Simulation summary

wurtzite ZnO, N–Na defect pair (NO–NaZn), charge -1, spin 1/2, about C3v symmetry, nucleus: Zn with 4 O at 1.97 to 2.00 Å, 2.89 Å from the atom with the most spin; HSE06 (remark: the isotropic part lacks core polarization); ⁶⁷Zn isotropic hyperfine interaction A$_{iso}$: -5.91 MHz; b(⁶⁷Zn) (hyperfine convention A∥ = a + 2b): 0.47 MHz
H-elimination step cyclo[CCCHCHCHCH]* → cyclo[CCCCHCHCH]* + H* on an Rh(100) slab; RPBE//rev-vdW-DF2 (remark: not checked against measurements); ΔE$_{r}$ (each adsorbed species calculated separately): 1.23 eV
θ-Al2O3 (C2/m), F on O's site next to N on O's site, charge -1, spin 1/2, on the O site with 3 Al at a mean 1.83 Å and the O site with 4 Al at a mean 1.93 Å, about C1 symmetry, nucleus: O with 3 Al at 1.78 to 1.88 Å, 3.4 Å from the atom with the most spin; HSE06 (remark: this charge is never the stable one); local p-channel spin population (PAW-sphere projection): 0.025 electrons
oxidation of the Si–Si bond in the silicon cluster model SiF$_{3}$-SiH(SiH$_{3}$)$_{2}$ by HO$_{2}$⁻ in aqueous solution, 3 further explicit waters, etchant at 1 mol/L, multistep oxidation; ωB97M-V/SMD//B3LYP-D4 (remark: this method missed its lab check; another path, with a much lower barrier, may be taken instead); gas-phase electronic energy component of the Gibbs free energy of activation at 25 °C: 31.7 kJ/mol; ΔΔG‡_solv (continuum model, 25 °C): 16.7 kJ/mol; contribution of the zero-point energy change to the free energy of activation at 25 °C: -5.2 kJ/mol; thermal enthalpy component of the free energy barrier at 25 °C: -0.6 kJ/mol; −TΔS contribution to ΔG‡ at 25 °C: 1.2 kJ/mol